Calculated properties

Compound  Symmetry  Case  Functional  Remark  Result  measured
TlInSiS$_4$  I222  -  HSE06  -  calculated E$_g$ 3.39 eV  -
NaTl$_2$Sn  I4/mmm  -  PBEsol  -  logarithmic average phonon frequency ω$_{log}$ 5.0 meV; defect-free London length λ$_L$ 50 nm; clean-limit coherence length 243 nm; relative width of the superconducting gap distribution on the Fermi surface 28 %; product λ⟨ω²⟩ of EPC constant and mean square phonon frequency 38 meV²  -
beta-CuI  P$\bar{3}$m1  -  a calculation of effective masses (r2SCAN on HSE06+D3's structure, without spin-orbit coupling)  -  hole effective mass in the lightest direction 1.96 mₑ; largest principal effective mass of holes 2.33 mₑ; vertical energy spacing from the valence band edge to the next band below 0.00 eV; smallest splitting between the lowest and next conduction bands near the conduction band minimum 1.07 eV; smallest separation ΔE$_{min}$ to the next band for near-edge hole states 0.00 eV  CuI (F-43m): hole mass 1.4 m_e (from emission band temperature shift, exciton-electron collision emission)
KVB$_2$O$_6$  Cm  -  r2SCAN  -  volume 12.9 Å³ per atom  -
Li2MoO4  I-4  -  r2SCAN, of the electrons alone, at long wavelengths  -  refractive index n 1.671; refractive index anisotropy (Δn) 0.075  -
Li2VO3  Imm2  -  r2SCAN+U  -  formation energy from the elements -2.45 eV per atom  -
Cs2GeI3Br  Cmc21  -  at 0 K, r2SCAN+rVV10  -  max. clamped EO coefficient r$_{ij}$ 88.48 pm/V; clamped Pockels figure of merit n³r maximised over direction 996.3 pm/V; maximum ratio of clamped n³r to the dielectric constant in the field direction 62.21 pm/V  -
K4BeP2  R-3m  -  an independent-particle absorption spectrum (r2SCAN+rVV10, shifted to HSE06's gap)  by direct transitions alone, 0.73 eV above the indirect gap  threshold energy hν for an absorption coefficient of 1 per micron 2.62 eV  -
Ba$_8$Ti$_3$SiS$_{16}$  Pm  gap: HSE06  the Bethe-Salpeter equation (on r2SCAN's bands)  -  BSE-calculated electron–hole binding energy of the lowest-lying spin-singlet exciton 0.559 eV; energy of the first bright exciton relative to the lowest singlet exciton 24 meV; energy of the first non-dark singlet exciton relative to the lowest singlet 0.000 meV; total oscillator strength of the first bright excitonic transition 0.14 per nm³; f$_{osc}$ (first bright exciton, optimal polarization) 0.4 per nm³; singlet–triplet energy gap ΔE$_{ST}$ 179.3 meV  -
HgPSe2S  P-1  -  r2SCAN+rVV10  -  volume 25.7 Å³ per atom  -
Li$_2$CaPb  Fm$\bar{3}$m  -  HSE06  -  calculated E$_g$ 0.00 eV  -
VRe2  P-3m1  -  r2SCAN  -  volume 14.2 Å³ per atom  -
Ac$_2$MgSi$_3$O$_{10}$  P$\bar{1}$  -  r2SCAN  -  static k value 20.2  -
AgBiHgBr$_6$  R3  -  HSE06  -  calculated E$_g$ 3.13 eV  -
Cs$_2$Ba$_2$NH$_3$  R$\bar{3}$m  -  r2SCAN+rVV10  -  orientation-averaged dn/dp 36.35 10⁻³ per GPa; maximum stress-optic coefficient 67.89 per TPa; maximum acousto-optical figure of merit n⁶p²/(ρv³) for longitudinal sound waves 49.8 10⁻¹⁵ s³/kg; maximum n⁷p²/(ρv) for Brillouin scattering 1376.6 10⁻⁹ m² s/kg  -
β-Sn-type InSb  -  -  r2SCAN+rVV10  -  spectral width of the hyperbolic region 0.00 eV; C* 3; CIE 1976 lightness (L*) 89; a* (+ red, − green) -3; CIELAB yellow-blue coordinate b* 0.00; minimum ħω_p over polarizations 7.97 eV  -
RhIrCuSn  F$\bar{4}$3m  -  PBEsol  -  calculated E$_g$ 0.00 eV  -
BaPbTi$_2$O$_6$  P4mm  temperature: 300, bands: hse06, carriers: holes, doping: 19  strained cells' stresses (r2SCAN)  -  longitudinal elastic constant c$_l$ (input to AMSET) 162 GPa  -
SrInAsO  P6$_3$mc  -  r2SCAN  -  net magnetization 0.00 μB per atom  -
Pt$_3$C$_2$O$_2$  P$\bar{3}$1m  -  r2SCAN+rVV10, from the optical spectrum  -  ħω_p (Drude) 5.01 eV  -
CuAlSi2As4  I-4  -  r2SCAN with spin-orbit coupling  -  spin splitting at the bottom of the conduction band with the r2SCAN meta-GGA 0.000 meV; α$_R$ (CBM, r2SCAN) 0.03 eV Å; valley splitting energy at the top of the valence band with the r2SCAN meta-GGA 0.000 meV  -
Nb$_2$O$_5$  C2  -  r2SCAN  -  static k value 58.3  Nb2O5 (amorphous): static permittivity 40
InPb  P-6m2  -  r2SCAN  -  volume 29.0 Å³ per atom  -
Ca$_2$MgGaN$_3$  Cm  -  HSE06  -  calculated min. direct gap 2.04 eV  -
Cs$_2$Ga$_{18}$Se$_{19}$  P$\bar{6}$  -  r2SCAN  -  high-frequency relative permittivity 5.01  -
BaPt$_2$Ga$_2$  P2$_1$/c  -  r2SCAN  -  volume 22.9 Å³ per atom  -
KCrTe  P4/nmm  -  r2SCAN+rVV10  -  largest site-resolved magnetic moment 4.01 μ_B; μ$_{0M}$ 0.00 T; energy change from FM to the most stable non-FM ordering -302 meV per magnetic atom  -
calcite-type InBO$_3$  -  temperature: 300, bands: hse06, carriers: holes, doping: 19  phonons at Γ and the response to a field (r2SCAN)  -  DC dielectric constant specified in the AMSET settings 9.4; effective polar phonon energy 50 meV  -
AgCaTeF  P4/nmm  -  r2SCAN+rVV10  -  mass per unit volume 5.98 g/cm3; decomposition energy ΔE$_d$ (compound minus competing phases) 30 meV/atom; cohesive energy E$_c$ 4.28 eV per atom  -
CaMgSn$_2$O$_6$  R3  -  r2SCAN  -  formation energy from the elements -2.38 eV per atom  -
Ag$_2$SrSiSe$_4$  I222  -  r2SCAN+rVV10  -  mass per unit volume 5.47 g/cm3; decomposition energy ΔE$_d$ (compound minus competing phases) -3 meV/atom; cohesive energy E$_c$ 3.85 eV per atom  -
Pb$_4$TeBr$_6$  Imm2  -  r2SCAN+rVV10  -  formation energy from the elements -0.92 eV per atom  -